- Ni3Si in Pm-3m, O trapped at a vacancy of Ni, O next to 1 Si and 2 Ni, including the vacancy's formation, O taken from H2O with release of H2, removed Ni referred to the pure element: PBEsol on rescaled r2SCAN geometries (remark: not checked against measurements) energy of solution ΔE_sol (ZPE not included) 3.91 eV, solution energy including r2SCAN zero-point energy 3.69 eV
- bare tungsten(110), reaction Ru(C6H6)(chd) → C12H13Ru* + H* (by C-H scission; Ru(C6H6)(chd) = (benzene)(1,3-cyclohexadiene)ruthenium), cell footprint 1.13 nm², gas pressure set to 10 Pa: transition-state theory on rev-vdW-DF2//r2SCAN+rVV10 (remark: this method missed its lab check on sticking probabilities) lg(k_rev/s⁻¹), T = 250 °C -2.7, log10 of the reactive sticking probability at 250 °C 0.0
- reaction cyclo[C(CH(CH)(CH2))CCHC(CH3)(O)CCH]* → CH3C(O)CCHC(CCH)CH(CH)CH2* on Ru(10-15): RPBE//rev-vdW-DF2 barrier height from the adsorbed reactant to the transition state 1.00 eV
- otherwise H-covered diamond(001)-2×1, reaction H(g) + CH3* → CH2* + H2(g) (abstraction by a radical) at a surface C atom, neighbouring C atom carrying H, lateral cell area 1.01 nm²: transition-state theory on ωB97M-V//r2SCAN+rVV10 with a CCSD(T) cluster correction (remark: r2SCAN+rVV10 missed its lab check on barriers) log10(rate/s⁻¹) per free site from the gas at 1 Torr, 700 °C 3.1, log10(rate/s⁻¹) per free site from the gas at 1 Torr, 900 °C 3.5, log10(rate/s⁻¹) per free site from the gas at 1 Torr, 1100 °C 3.8
- gas-phase reaction Hf(tBu)(NMe2)3 → Hf(NMe2)3 + tBu: a collision-limit estimate on ωB97M(2)//PBE0-D3(BJ) (remark: not checked against measurements) maximum possible log10 k∞ at 200 °C, k∞ in s⁻¹ -11.6, maximum possible log10 k∞ at 300 °C, k∞ in s⁻¹ -6.0, maximum possible log10 k∞ at 400 °C, k∞ in s⁻¹ -2.1
- Bi on W's site in free-standing monolayer 2H-WS2: rev-vdW-DF2 (remark: not checked against measurements) formation energy when neutral (from solid Bi and bcc W) 6.22 eV
- free pair of neutral xenon and platinum atoms, ΔE = E_pair − ΣE_atom, lowest electronic state identified: scalar-relativistic ωB97M-V (remark: not checked against measurements; lacks spin-orbit coupling, which matters here) pair interaction energy at an interatomic distance of 2 Å 2.422 eV, pair interaction energy at an interatomic distance of 2.2 Å 0.124 eV, pair interaction energy at an interatomic distance of 2.4 Å -0.535 eV
- gas-phase protolysis RhCp(CO)2 + HCl → RhCl(CO)2 + CpH: r2SCAN-D4//ωB97X-D3(BJ) (remark: the same calculation in ωB97M-V missed its lab check on transition metals' reaction enthalpies) molar reaction enthalpy ΔrH at T = 298 K 98.2 kJ/mol
- CuAu-I ordered In0.5Ga0.5As, In on the As site, (001) layers occupied alternately by In and Ga (in practice a mostly random solid solution), charge q = 0: DFT (r2SCAN) atoms-in-molecules (AIM) charge of one arsenic atom 4.7 Å from the defect's center -0.69 e
- In-Ga-Zn oxide (amorphous, 1:2:1 metal atomic ratio), O atom (neighbours Zn at 1.98 Å (which has 5 O), Ga at 2.01 Å (5 O), In at 2.18 Å (5 O), In at 2.25 Å (5 O); 2.79 Å from the defect) at an O vacancy (charge +2; the missing O was bonded to 3 In; nearest metals In at 2.3 Å, In at 2.5 Å, In at 2.7 Å, Ga at 3.3 Å and Ga at 3.9 Å), broadening width 1 eV, energies corrected to reproduce the experimental peak in ZnO: r2SCAN with half a core hole (remark: such values missed their lab check; a learned potential made the glass) X-ray absorption onset E_onset at the O K edge (0.25 Mb criterion) 530.82 eV, centroid energy of the O K-edge absorption spectrum between 528 and 548 eV 538.61 eV, O K-edge XANES peak energy (peak 1 of 4) 535.7 eV, energy position of oxygen K-edge XANES peak 2 of 4 537.8 eV, hν at O K-edge XAS peak 3 of 4 540.1 eV, oxygen K-edge absorption peak energy (4th of 4 peaks) 542.3 eV
- the aqueous cleavage of the Si-C bond of Si(CH2SiH3)F2-CH2SiH3 (a cluster model of SiC or SiCO) by HF, 3 further explicit waters, etchant at 1 mol/L, associative path: r2SCAN-D4/SMD//B3LYP-D4 (remark: this method missed its lab check) Gibbs free energy of the reactant complex relative to the separated reactants at 25 °C 31.3 kJ/mol, ΔG_TS1 referenced to the separate reactants (Si–F bond making and H transfer, T = 25 °C) 39.8 kJ/mol, Gibbs free energy change for forming the intermediate adduct from the separated reactants at 25 °C 38.5 kJ/mol, Gibbs free energy change from the separate reactants to transition state 2 (Si–C bond rupture with 2 H transfers) at 25 °C 142.4 kJ/mol, relative Gibbs energy of the post-reaction complex (25 °C, separated reactants as zero) -52.5 kJ/mol
- In-Zn-O in the amorphous phase (In:Zn at. ratio 5:1), O atom (bonded to 4 In at 2.09 to 2.40 Å) (the higher in coupling of 2 such), pristine structure from quench run 2: HSE06 on r2SCAN geometries (remark: such values missed their lab check; a learned potential made the glass) nuclear quadrupole coupling constant C_Q of ¹⁷O 4.95 MHz
- gaseous GeF3(NH2), name: aminotrifluorogermane: ωB97M-V without VV10//ωB97X-D3(BJ) (remark: not checked against measurements) isotropic static electronic polarizability 5.41 Å3
- Mo3Al in Pm-3n, Al vacancy: DFT (r2SCAN) (remark: this method missed its lab check on diffusion in compounds) migration energy barrier 4.13 eV, activation energy for diffusion (formation + migration), stoichiometric crystal at 300 °C 7.22 eV
- wurtzite Al0.67Sc0.33N containing 8.33 at.% boron relative to total cations, (0001) film, biaxial strain ε = +3%, one quasi-random cation arrangement in an Al28Sc16B4N48 cell: DFT (r2SCAN) (remark: not checked against measurements) a-axis lattice constant 3.345 Å, unit-cell parameter c 4.742 Å
- O vacancy holding two H in amorphous In2O3, Fermi energy set to the CBM, with respect to ½O2 and ½H2: DFT (r2SCAN) (remark: a learned potential made the glass; not checked against measurements) site-to-site variation (standard deviation) of ΔHf for the defect with charge +2 0.31 eV, site-to-site variation (standard deviation) of ΔHf for the defect with charge 0 0.48 eV
- monoclinic gallium sesquioxide, C in an interstitial position, charge state +2, C1 symmetry: HSE06 at r2SCAN's lattice average C–O bond length over 2 bonds to the defect C 1.277 Å
- oxygen interstitial (O_i) in a-In-Ga-Zn-O with In:Ga:Zn = 5:1:3, charge -2, as an oxide ion, with O bonded to Ga at 2.02 Å, Zn at 2.03 Å, Zn at 2.13 Å, In at 2.16 Å: DFT (r2SCAN) (remark: a learned potential made the glass) highest harmonic LVM wavenumber of the defect in a rigid host 530 cm⁻¹, atoms-in-molecules (AIM) charge on that oxygen atom -1.29 e
- aqueous cleavage of the Si-Cl bond of Si(SiH3)3-Cl (a cluster model of silicon after a halogen's etch) by HO2⁻ (keeping its O-O bond), 3 extra explicit H2O, [etchant] = 1 M, associative pathway: LC-ωPBE-D3(BJ)/SMD//B3LYP-D4 (remark: this method missed its lab check; rough, as its top isn't a saddle) activation free energy at 25 °C (largest rise from the reactants or any earlier minimum) 40.5 kJ/mol, log10(k_Eyring/s⁻¹) per bond at 25 °C with 1 mol/L etchant 5.7
- porous organosilicate glass (SiCOH) with a CH3:Si ratio of 2:3 (Si27C18O45H54 model), one CO molecule, at the top of the barrier in one periodic cell's bottleneck, closest contact 2.77 Å between C of the gas and H of the glass, opening centred 2.83 Å from the nearest atom of the undisturbed structure: r2SCAN+rVV10 (remark: the glass is a bond-switching model; the top is approximate, as no saddle converged) net molecular charge (Bader) 0.00 e, intramolecular bond distance 1.136 Å, maximum displacement d_max of any glass atom 0.13 Å, glass-network distortion energy ΔE_dist 0.00 eV
- bare Cu(111), ordered monolayer of the phosphonic acid C6H7O3P (R-PO(OH)2 → RPO3H* + ½ H2, R = phenyl), 4.55 molecules per nm², 2 per cell: optB88-vdW on rev-vdW-DF2 geometries (remark: not checked against measurements; noisy by about 0.05 eV) work function of the unfunctionalized surface 5.09 eV
- hydroxylated α-Al2O3(0001) (15.3 bridging OH/nm²), surface Al atom (bonded to 5 O, and to N of the adsorbate; 1.2 Å below the adsorbate-free surface's top heavy atom) beside the adsorbed product of the step OH* + aniline → NHPh* + H2O, surface concentration Γ = 0.73 nm⁻²: r2SCAN ΔSCF on r2SCAN+rVV10 geometries (remark: the product may have lower forms) EB(Al 2p3/2) − EB(substrate Al 2p3/2) 0.19 eV, initial-state part of BE(Al 2p3/2) − BE(substrate Al 2p3/2) 0.20 eV, final-state term of ΔEB(Al 2p3/2) relative to the substrate peak -0.01 eV
- diamond cubic elemental silicon in Fd-3m, cubic, N in an interstitial position complexed with N in an interstitial position, charge 0, C2h symmetry, atom: the other of the defect's two N, with 3 Si as neighbours: DFT (r2SCAN) Einstein wavenumber ν̃_E in the stiffest direction with the remaining atoms held fixed 959 cm⁻¹, Einstein-oscillator wavenumber ν̃_E for one atom vibrating along its second-stiffest axis in an otherwise rigid lattice 656 cm⁻¹, lowest vibrational wavenumber from the single-atom partial Hessian (all other atoms frozen) 293 cm⁻¹
- gaseous TaCl5(SMe2), name: pentachloro(dimethyl sulfide)tantalum: ωB97M-V//ωB97X-D3(BJ) (remark: DFT may falsely share the charge between the ion's pieces) energy change on geometry relaxation after vertical ionization of the neutral (cation breaks into loosely associated fragments) -1.07 eV